r2SCAN predicts that intermetallic BaCo₂Al₉ [P6/mmm] has a net moment of 0.00 μB per atom.
r²SCAN+rVV10 predicts that CdBe₃Se₄ (cadmium beryllium selenide) [I-42m] has a net moment of 0.00 μB per atom.
r2SCAN predicts that yttrium gallium garnet (Y₃Ga₅O₁₂) has a net moment of 0.00 μB per atom.
HSE06 gives Be4Te3Se [Pmn21] a net moment of 0.00 μB per atom.